| crystal | system | theory | remark | result |
|---|---|---|---|---|
| monoclinic zirconium(IV) oxide | Os substitutional on Zr (OsZr), charge -2, atom: O with 3 Zr at 2.07 to 2.13 Å, 2.9 Å from the defect | DFT (r2SCAN) | - | O Bader charge q (ground state) -1.30 e; defect-induced change in the Bader charge on oxygen 0.06 e |
| (0001)-oriented crystalline SiO₂ (α-quartz) with 9.7 geminal surface hydroxyls per nm² | surface O atom (bonded to H and Si, and to Si of the adsorbate; donating an H bond to O; 0.1 Å below the adsorbate-free surface's top heavy atom) beside intact adsorbed SiH2, coverage 0.70 per nm² | r²SCAN on r²SCAN+rVV10 geometries | - | ground-state QTAIM charge of O -1.58 e; Bader charge of O with the core hole (hole charge included) -0.95 e |
| bare a-Al₂O₃ surface | surface O atom (bonded to 2 Al, and to Si of the adsorbate; 0.1 Å above the adsorbate-free surface's top heavy atom) beside reacted SiH2Cl2 (split into ClH2Si (on O) and Cl (on Al)), coverage 0.90 per nm² | r²SCAN on r²SCAN+rVV10 geometries | one small patch, and a learned potential made the glass; other products may be lower | ground-state QTAIM charge of O -1.66 e; Bader charge of O with the core hole (hole charge included) -0.95 e |
| clean (001)-oriented monoclinic HfO₂ surface | O atom (in C5HF6O2; bonded to C, and to Hf of the surface) of reacted hexafluoroacetylacetone (enol) (split into C5HF6O2 (on Hf and O) and H (on O)), coverage 0.95 per nm² | r²SCAN on r²SCAN+rVV10 geometries | the surface is metastable, as it has a lower form; other products may be lower | ground-state QTAIM charge of O -1.23 e; Bader charge of O with the core hole (hole charge included) -0.72 e; ΔN_Bader of the adsorbate (core-hole state minus ground state, overestimates charge transfer) 0.26 |